Within r2SCAN+rVV10, a C atom (in C2H6N; bonded to 3 H and N; one of 4 alike) of the adsorbed product of the step Ti(NMe2)3* → Ti(NMe2)2* + NMe2* (earlier: Ti(NMe2)4 dissociates at its bond to NMe2) on clean Ir(111) surface (coverage = 0.98/nm2) (remark: the product may have lower forms) is found to have a length of the shortest carbon–hydrogen bond of 1.10 Å, a longest C–H bond of 1.11 Å, a C-N bond distance of 1.44 Å and a height above the topmost non-hydrogen atom of the adsorbate-free surface of 2.8 Å. Within r2SCAN+rVV10, a C atom (in C3H9Si; bonded to 3 H and Si; one of 3 alike) of the adsorbed product of the step SiHMe3 → SiMe3* + H* on clean Cu(111) surface (coverage = 1.14/nm2) (remark: the product may have lower forms) is found to have a length of the shortest carbon–hydrogen bond of 1.09 Å, a longest C–H bond of 1.10 Å, a C-Si bond distance of 1.90 Å and a height above the topmost non-hydrogen atom of the adsorbate-free surface of 3.0 Å. A C atom (in C2H5; bonded to 3 H and C) of reacted ZnEt2 (split into C2H5Zn (on Ga and O) and C2H5 (on Ga)) on clean β-Ga2O3(010) slab (coverage = 0.73/nm2) was studied in r2SCAN+rVV10 (remark: the surface is metastable, as it has a lower form; other products may be lower), where its length of the shortest carbon–hydrogen bond equals 1.09 Å, its longest C–H bond equals 1.11 Å, its C–C bond length equals 1.54 Å and its height above the topmost non-hydrogen atom of the adsorbate-free surface equals 2.0 Å. Within r2SCAN+rVV10, a C atom (in C4H12N2Sn; bonded to 3 H and N; one of 4 alike) of the adsorbed product of the step O-H* + O-Sn(NMe2)3* → (O)2Sn(NMe2)2* + HNMe2 (earlier: Sn(NMe2)4 binds at O-H and loses NMe2 as HNMe2) on hydroxylated monoclinic HfO2(-111), with 2.3 terminal OH and 2.3 bridging OH per nm² (coverage 0.76 per nm²) (remark: the product may have lower forms) is found to have a length of the shortest carbon–hydrogen bond of 1.09 Å, a longest C–H bond of 1.10 Å, a C-N bond distance of 1.48 Å and a height above the topmost non-hydrogen atom of the adsorbate-free surface of 1.4 Å. Within r2SCAN+rVV10, a C atom (in C2H5Zn; bonded to 2 H, C and Zn) of the adsorbed product of the step O-H* + ZnEt2 → O-ZnEt* + C2H6 on amorphous Al2O3 with 7.2 OH per nm² (coverage 0.90 per nm²) (remark: one small patch, and a learned potential made the glass; the surface is metastable, as it has a lower form; the product may have lower forms) is found to have a length of the shortest carbon–hydrogen bond of 1.09 Å, a longest C–H bond of 1.10 Å, a C–C bond length of 1.53 Å, a C-Zn bond distance of 1.93 Å and a height above the topmost non-hydrogen atom of the adsorbate-free surface of 1.0 Å. A C atom (bonded to 3 H and C) of intact adsorbed HexSH on hydroxylated (-111) face of monoclinic-phase ZrO2 bearing 4.5 bridging OH groups per square nanometer (coverage = 0.75/nm2) was studied in r2SCAN+rVV10 (remark: at best metastable, as a reacted form is lower), where its length of the shortest carbon–hydrogen bond equals 1.09 Å, its longest C–H bond equals 1.10 Å, its C–C bond length equals 1.53 Å and its height above the topmost non-hydrogen atom of the adsorbate-free surface equals 1.7 Å. Within r2SCAN+rVV10, a C atom (in C2H6O2Sb; bonded to 2 H, O and C) of the adsorbed product of the step O-Sb(OEt)2* + H2O → O-Sb(OH)(OEt)* + EtOH (earlier: Sb(OEt)3 binds at O-H and loses OEt as EtOH) on α-cristobalite SiO2(101) surface with 4.9 single silanol groups per nm² (coverage = 0.61/nm2) (remark: the product may have lower forms) is found to have a length of the shortest carbon–hydrogen bond of 1.09 Å, a longest C–H bond of 1.10 Å, a C-O bond distance of 1.44 Å, a C–C bond length of 1.51 Å and a height above the topmost non-hydrogen atom of the adsorbate-free surface of 2.2 Å. A C atom (bonded to 3 H and Hf, and to 3 Ru of the surface) of intact adsorbed Hf(MeCp)2Me(OMe) on bare Ru(0001) (coverage 0.63 per nm²) was studied in r2SCAN+rVV10 (remark: partly dissociated, with a bond stretched by over 18%; at best metastable, as a reacted form is lower), where its length of the shortest carbon–hydrogen bond equals 1.11 Å, its longest C–H bond equals 1.17 Å, its C-Hf bond distance equals 2.78 Å, its min. C-Ru bond length (to surface) equals 2.16 Å, its maximum C–Ru bond distance to the substrate equals 2.51 Å and its height above the topmost non-hydrogen atom of the adsorbate-free surface equals 1.8 Å. Within r2SCAN+rVV10, a C atom (bonded to 2 H, N and C; C-N 1.47 Å, C-C 1.52 Å; one of 2 alike) of intact adsorbed SiH2(NEt2)2 on bare NiSi(010), in the setting Pnma, whose b is the shortest axis (coverage 0.44 per nm²) (remark: the thin slab distorts; the surface is metastable, as it has a lower form) is found to have a length of the shortest carbon–hydrogen bond of 1.09 Å, a longest C–H bond of 1.10 Å and a height above the topmost non-hydrogen atom of the adsorbate-free surface of 4.2 Å. Within r2SCAN+rVV10, a C atom (in C9H24N3Zr; bonded to 2 H, N and C; one of 3 alike) of the adsorbed product of the step O-H* + Zr(NEtMe)4 → O-Zr(NEtMe)3* + HNEtMe on OH-terminated amorphous Ta2O5 (4.7 OH nm⁻²) (coverage = 0.79/nm2) (remark: one small patch, and a learned potential made the glass; the surface is metastable, as it has a lower form; the product may have lower forms) is found to have a length of the shortest carbon–hydrogen bond of 1.09 Å, a longest C–H bond of 1.10 Å, a C-N bond distance of 1.46 Å, a C–C bond length of 1.53 Å and a height above the topmost non-hydrogen atom of the adsorbate-free surface of 0.5 Å. A C atom (bonded to 3 H and C; C-C 1.52 Å) of intact adsorbed GaEt3 on clean β-Si3N4(0001) slab (coverage = 0.67/nm2) was studied in r2SCAN+rVV10 (remark: the surface is metastable, as it has a lower form; partly dissociated, with a bond stretched by over 18%; at best metastable, as a reacted form is lower), where its length of the shortest carbon–hydrogen bond equals 1.09 Å, its longest C–H bond equals 1.12 Å and its height above the topmost non-hydrogen atom of the adsorbate-free surface equals 2.0 Å. A C atom (in C4H13N2Si; bonded to 3 H and N; one of 4 alike) of the adsorbed product of the step Si-H* + SiH(NMe2)3 → Si-SiH(NMe2)2* + HNMe2 on Si0.5Ge0.5(100)-(2×1), with one H on each dimer atom (coverage 0.82 per nm²) was studied in r2SCAN+rVV10 (remark: one random arrangement of the alloy; the product may have lower forms), where its length of the shortest carbon–hydrogen bond equals 1.09 Å, its longest C–H bond equals 1.10 Å, its C-N bond distance equals 1.45 Å and its height above the topmost non-hydrogen atom of the adsorbate-free surface equals 3.9 Å. Within r2SCAN+rVV10, a C atom (in C2H5Zn; bonded to 3 H and C) of the adsorbed product of the step O-H* + ZnEt2 → O-ZnEt* + C2H6 on GaAs(110) slab with each top Ga terminated by a single OH and each top As by a single H (coverage = 0.74/nm2) (remark: the surface is metastable, as it has a lower form; the product may have lower forms) is found to have a length of the shortest carbon–hydrogen bond of 1.09 Å, a longest C–H bond of 1.10 Å, a C–C bond length of 1.53 Å and a height above the topmost non-hydrogen atom of the adsorbate-free surface of 2.2 Å. Within r2SCAN+rVV10, a C atom (in C2H6N; bonded to 3 H and N; one of 2 alike) of reacted Sn(NMe2)4 (split into C6H18FN3Sn (with F from the slab, with no bond to the surface) and C2H6N (on Si)) on F-terminated Si(100)-(2×1) (one F per dimer atom) (coverage = 0.85/nm2) (remark: other products may be lower) is found to have a length of the shortest carbon–hydrogen bond of 1.09 Å, a longest C–H bond of 1.10 Å, a C-N bond distance of 1.46 Å and a height above the topmost non-hydrogen atom of the adsorbate-free surface of 1.2 Å.